DFT results

periclase (MgO), Li_Mg–B_Mg pair, charge +1, spin 1/2, about Cs symmetry, nucleus: Mg with 6 O at 2.04 to 2.14 Å, 2.14 Å from the atom with the most spin, mean of 2 alike by DD-PBE0 on HSE06 geometries (remark: HSE06, which gave the structure, may spread the hole too far) → ²⁵Mg quadrupolar coupling constant C_Q 3.98 MHz, integrated spin magnetization in the atom's Voronoi volume -0.005 electrons